{"compound": "H_i in a-Ga-Zn-O (Ga:Zn = 1:5)", "method": "HISS", "remark": "a learned potential made the glass; not checked against measurements", "standard deviation over sites of the transition level (+1/-1, counting only the hydride at -1) [eV]": 0.23}
{"compound": "a-In2O3 with interstitial O", "method": "DD-PBE0", "remark": "a learned potential made the glass; not checked against measurements, and a related check on crystals missed", "standard deviation over sites of the transition level (0/-2) [eV]": 0.29, "standard deviation over sites of the transition level above valence band (0/-2) [eV]": 0.33}